Calculated properties

WAl [P4/nmm] was studied in BLYP, where its electronic density of states near the Fermi level (within about 0.2 eV) equals 0.469 states/eV per atom and its avg. Fermi velocity v_F equals 4.718 10⁵ m/s.
Within rev-vdW-DF2, NbBSe [R-3m] is found to have an electronic density of states near the Fermi level (within about 0.2 eV) of 0.237 states/eV per atom.
Within rMS-RPBEl, W3Mo [Ama2] (remark: doubtful) is found to have an electronic density of states near the Fermi level (within about 0.2 eV) of 0.347 states/eV per atom.
Within DFT (r2SCAN), GaN2SiV4 [P-6m2, No. 187] is found to have an electronic density of states near the Fermi level (within about 0.2 eV) of 0.815 states/eV per atom.
Within DFT (LDA), Mg3Pd4Y [P4/mmm, No. 123] is found to have an electronic density of states near the Fermi level (within about 0.2 eV) of 0.354 states/eV per atom.
ordered Hf0.5Ti0.5SeTe [Pm, No. 6] ((100) biaxial strain, ε_∥ = +1.5%, ε_⊥ = 0) was studied in OFR2, where its electronic density of states near the Fermi level (within about 0.2 eV) equals 0.306 states/eV per atom.
Cu5Rh [Cmmm, No. 65] was studied in r2SCAN+SOC, where its electronic density of states near the Fermi level (within about 0.2 eV) equals 0.439 states/eV per atom.
Fe7Ga [I4/mmm] (+3% biaxial strain in the (110) plane) was studied in hybrid DFT (HSE06), where its electronic density of states near the Fermi level (within about 0.2 eV) equals 0.406 states/eV per atom, its spin polarization near E_F equals -40.42 %, its highest spin magnetic moment among all atomic sites equals 3.131 μB, its energy relative to the unstrained structure equals -2.073 meV per atom and its mean in-plane stress σ_∥ (positive = tensile) equals 1.042 GPa.
Ba2AgSi [R3m] was studied in MS-B86bl, where its electronic density of states near the Fermi level (within about 0.2 eV) equals 0.568 states/eV per atom and its avg. Fermi velocity v_F equals 3.019 10⁵ m/s.
Within LAK, CuMg5 [P-62m, No. 189] is found to have an electronic density of states near the Fermi level (within about 0.2 eV) of 0.256 states/eV per atom.
Within DFT (r2SCAN), PtCoO2 [R-3m] is found to have an electronic density of states near the Fermi level (within about 0.2 eV) of 0.118 states/eV per atom, a Drude ħω_p (rms average over x, y and z) of 4.829 eV, a ħω_p,ab of 5.914 eV, a (ρλ)_avg over directions of 22.25 10⁻¹⁶ Ω m² and a resistivity–mean free path product in the basal plane of 14.84 10⁻¹⁶ Ω m².
Within DFT (r2SCAN), AlB2-type titanium diboride (uniaxial [11-20] strain of -1.5%) is found to have an electronic density of states near the Fermi level (within about 0.2 eV) of 0.130 states/eV per atom, an energy relative to the unstrained structure of 4.019 meV per atom and a σ (uniaxial, tension positive) of -10.18 GPa.